DFT results

We ran PBEsol+SOC on Sc4ZrFe5 (P4/mmm) (at p = 6 GPa) and found that its density of states within about 0.2 eV of the Fermi level is 1.163 states/eV per atom, its largest spin moment on one atom is 1.600 μB and its largest orbital moment on one atom, in size is 0.056 μB.
When LiMgPtPb (F-43m) is calculated with PBEsol, the volume is 18 Å³ per atom.
We ran r2SCAN on CoPtNi3Al5 (I4/mmm) and found that its net moment is 0.2 μB per atom.
When Ca3P2 (P6_3/mmc) is calculated with HSE06 (remark: doubtful: two programs disagree under PBEsol), the energy of formation is -1.1 eV per atom. In the lab, Ca3P2 (phase not stated) shows a formation enthalpy of -125 kcal/mol (298 K).
We ran PBEsol on MgCo2 (Fd-3m) and found that its energy of formation is 0.0 eV per atom.
When VAg6In (P4/mmm) is calculated with r2SCAN (remark: not the ground state), the energy of formation is 0.1 eV per atom.
When PdB (Cmcm) is calculated with PBEsol, the volume is 10 Å³ per atom.
When Mo3Co4Sn2 (P-3m1) ([1-100], [0001] shear strain component = +1.12%) is calculated with WC, the density of states within about 0.2 eV of the Fermi level is 1.149 states/eV per atom, the spin polarisation near the Fermi level is -30.38 % and the largest spin moment on one atom is 1.345 μB.